Task: estimate the r2SCAN result for monoclinic NiCu₂Sn₄ [C2/m, monoclinic].
Answer: Ni 3d partial density of states at the Fermi level per eV per Ni atom 0.38, Cu 3d partial density of states at the Fermi level per eV per Cu atom 0.093, Sn 5s partial density of states at the Fermi level per eV per Sn atom 0.092 and Sn 5p partial density of states at the Fermi level per eV per Sn atom 0.29

Task: estimate the r2SCAN+rVV10 result for monoclinic Sr₂InSbP [P2₁/m, monoclinic].
Answer: interband ε2 averaged over 800–2500 nm 3.8

Task: estimate the r2SCAN+U result for monoclinic CaNiRhO₄ [C2/c, monoclinic].
Answer: μ_0M_s 0.14 T and P(EF) 100 %

Task: estimate the r2SCAN+U result for Bi2MgFeO6 [R3].
Answer: elastic constant C11 232 GPa, elastic constant C12 115 GPa, elastic constant C13 61.0 GPa, elastic constant C33 154 GPa, elastic constant C44 58.9 GPa and elastic constant C14 7.1 GPa

Task: estimate the r2SCAN result for rhombohedral Ba₃Bi₂O₈ [R3̄m, rhombohedral].
Answer: Pugh's ratio B/G 3.27, longitudinal sound velocity 3.79 km s⁻¹, transverse wave speed cT 1.77 km s⁻¹, average sound velocity 1.99 km s⁻¹, TD 223 K and κ_min 0.58 W m⁻¹ K⁻¹

Task: estimate the r2SCAN result for tetragonal Sr₂AgAu₄Ge₃ [P4̄m2, tetragonal].
Answer: interband contribution to ε2 at 3 eV 8.2 and interband contribution to ε2 at 5 eV 5.9

Q: What does r2SCAN+rVV10 give for TaRh2Te6 [C2/m]?
A: The lightness (L*) is 75, the redness (a*) is 1, the b* value is 0.00 and the CIELAB chroma C* is 1.

Q: What does r2SCAN+U give for rhombohedral Mn₂InGaO₆ [R3, rhombohedral]?
A: The unsigned quadrupole coupling constant (QCC) of Ga is 9.44 MHz and the maximum gallium nuclear quadrupole resonance (NQR) frequency is 4.72 MHz.

Task: estimate the r2SCAN result for tetragonal Ba₂IrN₂ [I4/mmm, tetragonal].
Answer: plasma frequency ωp 2.08 eV, root-mean-square Fermi velocity 2.56 ×10⁵ m/s, ρ0 × λ 32.8 ×10⁻¹⁶ Ω m², smallest principal plasma frequency 2.02 eV, maximum Drude plasma frequency 2.11 eV and ρ × λ (best axis) 31.8 ×10⁻¹⁶ Ω m²

Q: What does r2SCAN + SOC give for RbBaVSe4 [P21/m]?
A: The r2SCAN Eg w/ SOC is 1.28 eV.

Q: What does r2SCAN+rVV10 give for hexagonal BaAgP [P6̄m2, hexagonal]?
A: The avg. Bader charge (Ba) is 1.33 e, the avg. Bader charge (Ag) is -0.17 e and the avg. Bader charge (P) is -1.16 e.

Q: What does r2SCAN give for trigonal Sc₂NH₂ [P3̄m1, trigonal]?
A: The mean atomic volume is 9.8 Å³ per atom.

Task: estimate the r2SCAN+U+rVV10 result for In3TiCl6 [P21/c].
Answer: avg. Bader charge (In) 0.80 e, avg. Bader charge (Ti) 1.91 e and avg. Bader charge (Cl) -0.72 e

Task: estimate the r2SCAN result for orthorhombic La₂NiPt [Amm2, orthorhombic].
Answer: La 5d partial density of states at the Fermi level per eV per La atom 0.88, La 4f partial density of states at the Fermi level per eV per La atom 0.088, Ni 3d partial density of states at the Fermi level per eV per Ni atom 0.29 and Pt 5d partial density of states at the Fermi level per eV per Pt atom 0.12

Task: estimate the r2SCAN+U result for monoclinic BaMn₂O₄ [P2₁/m, monoclinic].
Answer: modulus of elasticity in shear 40.9 GPa, elastic modulus (E) 108 GPa, Poisson's ratio σ 0.32, ρ 5.29 g/cc, incompressibility K 91.2 GPa and elastic anisotropy index Aᵁ 2.1

Task: estimate the r2SCAN+rVV10 result for tetragonal SbF₅ [I4/m, tetragonal].
Answer: electron effective mass mn* (density of states) 0.82 mₑ, CB effective density of states at room temperature 1.9e+19 per cm³, effective mass of holes 16 mₑ, DOS effective mass m*_DOS (holes) 26 mₑ, effective density of states for holes at room temperature 3.4e+21 per cm³ and valence-band separation Ev1 − Ev2 0.22 eV